Calculated properties

At the HSE06 on r2SCAN geometries level, an O atom (bonded to 1 In and 3 Zn at 1.91 to 2.05 Å) in a-InGaZnO (In:Ga:Zn = 5:1:6) (quenched structure 7, no defects) (remark: such values missed their lab check; a learned potential made the glass) shows a C_Q (e²qQ/h) of ¹⁷O of -3.16 MHz.

At the LAK on r2SCAN geometries level, an O atom (bonded to 2 In and 2 Ga; 4.00 Å from the defect) at interstitial H (charge +1; as a hydroxyl; nearest metals Ga at 2.4 Å, Ga at 2.5 Å, In at 2.5 Å, Ga at 2.6 Å and In at 2.8 Å) in a-InGaO (In:Ga = 1:2) (remark: such values missed their lab check; a learned potential made the glass) shows a C_Q (e²qQ/h) of ¹⁷O of -2.35 MHz.

According to HSE06 on r2SCAN geometries, an O atom (bonded to 2 In and 1 Zn; 3.16 Å from the defect) at an O vacancy (charge +2; the missing O was bonded to 1 In, 1 Ga and 1 Zn; nearest metals In at 2.3 Å, Zn at 2.7 Å, Zn at 2.7 Å, Ga at 3.2 Å and Ga at 3.4 Å) in a-InGaZnO (In:Ga:Zn = 4:2:3) (remark: such values missed their lab check; a learned potential made the glass; includes a lasting rearrangement of the glass) has a C_Q (e²qQ/h) of ¹⁷O of -3.46 MHz.

At the r2SCAN meta-GGA level, an O atom (bonded to 3 Ga at 1.84 to 2.03 Å) (the lower in coupling of 2 such) in a-GaZnO (Ga:Zn = 5:1) (quenched structure 4, no defects) (remark: such values missed their lab check; a learned potential made the glass; the sign means little, as η is near 1) shows a C_Q (e²qQ/h) of ¹⁷O of 4.31 MHz and an EFG tensor asymmetry of 1.